PBE+D3(BJ) predicts that ordered Sc2Se1.5Te1.5 in P2/m, #10 (remark: doubtful) has a conduction-band effective mass of 0.40 m0.
DFT-LDA gives Al7P2As5 in R3m, #160 (under biaxial strain of -1% in the (0001) plane) (remark: doubtful) a conduction-band effective mass of 0.35 m0.
PBE+D3 predicts that InB2P3 in R3, #146 has a conduction-band effective mass of 0.37 m0.
MS2 predicts that w-aluminum nitride has a conduction-band effective mass of 0.29 m0.
DFT (PBE) gives NaLuSSe in I4_1md, #109 a conduction-band effective mass of 0.37 m0.
DFT-LDA predicts that Cu2O in Pn-3m (+2.4% biaxial strain in the (001) plane, other dimensions held) has a conduction-band effective mass of 0.93 m0. When unstrained Cu2O (Pn-3m) is measured, the electron mass is 0.98 m_e.
PBE+D3(BJ) gives KF in Fm-3m (+1% uniaxial strain along [001]) a conduction-band effective mass of 0.55 m0.
DFT-LDA predicts that GeBi2Sb2Te7 in P3m1, #156 (remark: doubtful: the gap is so narrow that the bands may be inverted) has a conduction-band effective mass of 0.10 m0.
optB88-vdW gives ordered Ga0.5Al0.5P in P-4m2, #115 a conduction-band effective mass of 0.19 m0.
DFT (PBEsol) gives Zn4Te3S in Cm (+3% uniaxial strain along [010], other dimensions held) a conduction-band effective mass of 0.11 m0.
DFT (PBE) predicts that GaYN2 in P3m1, #156 has a conduction-band effective mass of 0.15 m0.
PW91 gives rock salt silver(I) bromide (under biaxial strain of +0.5% in the (111) plane) a conduction-band effective mass of 0.20 m0. As measured, unstrained AgBr (Fm-3m) has an electron mass of 0.289 m_e (polaron mass, cyclotron resonance).
DFT (PBEsol) gives Sn2PbBaO6 in P4/mmm, #123 a conduction-band effective mass of 0.22 m0.
DFT (PBEsol) predicts that ZnCd3S2Se2 in Pm, #6 has a conduction-band effective mass of 0.09 m0.
r2SCAN meta-GGA gives Al2Ga2InAs5 in Cm, #8 a conduction-band effective mass of 0.08 m0.
GLLB-SC predicts that Ga3In2AlN6 in Cm, #8 (+0.5% axial strain in the [100] direction) has a conduction-band effective mass of 0.16 m0.
DFT-LDA gives MoO3 (molybdenum(VI) oxide) in Pna2_1, #33 (+0.75% shear, axes [001] and [010]) a conduction-band effective mass of 0.47 m0.
DFT (PBEsol) gives AlGaInP3 in Imm2, #44 (under biaxial strain of +1% in the (001) plane) (remark: doubtful) a conduction-band effective mass of 0.16 m0.
DFT (PBEsol) predicts that CdZnMg4O6 in Pm, #6 has a conduction-band effective mass of 0.28 m0.
r2SCAN meta-GGA predicts that rutile GeO2 in P42/mnm has a conduction-band effective mass of 0.26 m0.
PBE+D3(BJ) predicts that ScAlO3 (scandium aluminate) in R3m, #160 has a conduction-band effective mass of 0.75 m0.
DFT (PBE) gives CdHgZn2S4 in P3m1 (at 4 GPa) a conduction-band effective mass of 0.12 m0.
DFT (PBE) gives SiO2 (silicon dioxide) in Fd-3m, #227 (-1.2% axial strain in the [001] direction) a conduction-band effective mass of 0.59 m0. In the lab, SiO2 (amorphous) shows an electron mass of 0.5 m_e (film, tunnelling effective mass, thermally grown thin oxide, Fowler-Nordheim tunnelling).
PBE+D3(BJ) gives GaS (gallium(II) sulfide) in R3m, #160 (ε = +3.6% along [0001], all other strain components zero) (remark: doubtful) a conduction-band effective mass of 0.48 m0.